Computed values

| compound | symmetry | system | functional | remark | result |
|---|---|---|---|---|---|
| β-gallium oxide | - | Nᵢ defect, N↑ − N↓ equivalent to 1 μB at q = +4 and 0 μB at q = +3 | HISS | the same atoms are lower as another defect; such values missed their lab check | vertical photoluminescence energy for electron capture at charge +4 2.09 eV |
| 4H-silicon carbide | No. 186 | Hg(Si) defect, hexagonal Si site, spin moment 2 μB in charge state 0 and 1 μB in charge state -1 | HISS | such values missed their lab check | vertical photoluminescence energy for electron capture at charge 0 2.03 eV; vertical photoionisation energy for electron release from charge state -1 2.71 eV; vertical emission energy for recombination of a valence band hole with the defect in charge state -1 0.97 eV; vertical optical ionization energy, hole to the valence band, initial charge state 0 1.65 eV |
| alpha-quartz silica | - | Zn(Si) defect, N↑ − N↓ equivalent to 1 μB at q = -1 and 0 μB at q = -2 | DD-r2SCAN | such values missed their lab check | vertical photoluminescence energy for electron capture at charge -1 3.80 eV; vertical photoionisation energy for electron release from charge state -2 7.02 eV; vertical emission energy for recombination of a valence band hole with the defect in charge state -2 3.56 eV; vertical optical ionization energy, hole to the valence band, initial charge state -1 6.78 eV |
| zincblende Si₀.₅Ge₀.₅ | - | Hᵢ defect, ordered alloy, total magnetic moment 0 μB for q = +1 and 1 μB for q = 0, metastable configuration for q = 0 | DFT-HSE06 | one charge is never the lowest (negative U); such energies were too low in their lab check | vertical photoluminescence energy for electron capture at charge +1 0.19 eV; vertical photoionisation energy for electron release from charge state 0 0.33 eV; vertical emission energy for recombination of a valence band hole with the defect in charge state 0 0.77 eV; vertical optical ionization energy, hole to the valence band, initial charge state +1 0.90 eV |
| bixbyite In2O3 | Ia-3 | Mo on In's site, on the In site with 6 O neighbours at a mean 2.19 Å, net spin 1 μB at charge +2 and 2 μB at charge +1, in a metastable form at charge +2 | DFT-HSE06 | the host also self-traps holes; such energies were too low in their lab check | vertical emission energy for recombination of a valence band hole with the defect in charge state +1 1.27 eV |
| monoclinic hafnium oxide | No. 14 | Pd(Hf) defect, spin state with total moment 1 μB for defect charge -1 and 0 μB for defect charge -2, metastable form of the defect at charge -1 | DFT-r2SCAN | a lower electronic state was found; the host also self-traps holes; such energies were too low in their lab check | vertical emission energy for recombination of a valence band hole with the defect in charge state -2 0.57 eV; vertical optical ionization energy, hole to the valence band, initial charge state -1 3.14 eV |
| hexagonal lanthanum oxide | No. 164 | Hᵢ defect, N↑ − N↓ equivalent to 0 μB at q = +1 and 1 μB at q = 0 | HISS | one charge is never the lowest (negative U); the host also self-traps holes; such values missed their lab check | vertical emission energy for recombination of a valence band hole with the defect in charge state 0 4.37 eV |
| beta-Si3N4 | P63/m | Mn on Si's site, net spin 2 μB at charge +1 and 3 μB at charge 0 | HISS | such values missed their lab check | vertical photoluminescence energy for electron capture at charge +1 5.02 eV; vertical optical ionization energy, hole to the valence band, initial charge state +1 1.60 eV |
| diamond cubic silicon | - | Bi(Si)–Zn(Si) complex, N↑ − N↓ equivalent to 1 μB at q = 0 and 0 μB at q = -1 | DFT-HSE06 | such energies were too low in their lab check | vertical photoluminescence energy for electron capture at charge 0 0.71 eV; vertical photoionisation energy for electron release from charge state -1 0.93 eV; vertical emission energy for recombination of a valence band hole with the defect in charge state -1 0.21 eV; vertical optical ionization energy, hole to the valence band, initial charge state 0 0.42 eV |
| α-germanium | - | Bi(Ge)–v(Ge) complex, N↑ − N↓ equivalent to 1 μB at q = -2 and 0 μB at q = -3 | DD-r2SCAN | depends on the cell's size; such values missed their lab check | vertical photoluminescence energy for electron capture at charge -2 0.11 eV; vertical photoionisation energy for electron release from charge state -3 0.18 eV; vertical emission energy for recombination of a valence band hole with the defect in charge state -3 0.52 eV; vertical optical ionization energy, hole to the valence band, initial charge state -2 0.60 eV |
| baddeleyite (zirconia) | - | Li(Zr) defect, N↑ − N↓ equivalent to 1 μB at q = 0 and 0 μB at q = -1 | DFT-HSE06 | the host also self-traps holes; such energies were too low in their lab check | vertical emission energy for recombination of a valence band hole with the defect in charge state -1 0.18 eV; vertical optical ionization energy, hole to the valence band, initial charge state 0 3.20 eV |
| wurtzite gallium nitride | No. 186 | v(Ga)–v(N) complex, N↑ − N↓ equivalent to 2 μB at q = +2 and 1 μB at q = +1 | DFT-r2SCAN | such energies were too low in their lab check | vertical photoluminescence energy for electron capture at charge +2 1.65 eV; vertical optical ionization energy, hole to the valence band, initial charge state +2 0.72 eV |
| alpha-alumina | No. 167 | Ruᵢ defect, spin state with total moment 1 μB for defect charge +3 and 0 μB for defect charge +2, metastable form of the defect at charge +3 | DFT-r2SCAN | such energies were too low in their lab check | vertical photoluminescence energy for electron capture at charge +3 5.02 eV; vertical photoionisation energy for electron release from charge state +2 7.11 eV; vertical optical ionization energy, hole to the valence band, initial charge state +3 2.13 eV |
| cubic diamond (carbon) | - | v(C) defect, spin state with total moment 2 μB for defect charge 0 and 3 μB for defect charge -1, metastable form of the defect at charge 0 | HISS | such values missed their lab check | vertical photoluminescence energy for electron capture at charge 0 3.40 eV; vertical photoionisation energy for electron release from charge state -1 3.63 eV; vertical emission energy for recombination of a valence band hole with the defect in charge state -1 2.39 eV; vertical optical ionization energy, hole to the valence band, initial charge state 0 2.62 eV |
| w-aluminum nitride | - | Y(Al)–v(Al) complex, spin state with total moment 1 μB for defect charge -2 and 0 μB for defect charge -3, metastable form of the defect at charge -2 | HISS | such values missed their lab check | vertical photoluminescence energy for electron capture at charge -2 2.47 eV; vertical photoionisation energy for electron release from charge state -3 4.37 eV; vertical emission energy for recombination of a valence band hole with the defect in charge state -3 2.25 eV; vertical optical ionization energy, hole to the valence band, initial charge state -2 4.14 eV |
| zinc-blende InP | F-43m | Ir on In's site, net spin 0 μB at charge +2 and 1 μB at charge +1 | DD-r2SCAN | such values missed their lab check | vertical photoluminescence energy for electron capture at charge +2 0.95 eV; vertical photoionisation energy for electron release from charge state +1 1.29 eV; vertical emission energy for recombination of a valence band hole with the defect in charge state +1 0.18 eV; vertical optical ionization energy, hole to the valence band, initial charge state +2 0.53 eV |
| monoclinic IGZO (InGaZnO₄) | No. 10 | Nᵢ defect, ordered-cation model, N↑ − N↓ equivalent to 1 μB at q = +2 and 2 μB at q = +1, q = +2 not in its lowest-energy configuration but a metastable one | DFT-HSE06 | one charge is never the lowest (negative U); such energies were too low in their lab check | vertical photoluminescence energy for electron capture at charge +2 0.30 eV; vertical optical ionization energy, hole to the valence band, initial charge state +2 2.72 eV |
| zircon-type hafnium silicate | - | v(Hf) defect, spin state with total moment 2 μB for defect charge +2 and 1 μB for defect charge +1, metastable form of the defect at charge +1 | HISS | such values missed their lab check | vertical photoluminescence energy for electron capture at charge +2 5.18 eV; vertical optical ionization energy, hole to the valence band, initial charge state +2 3.02 eV |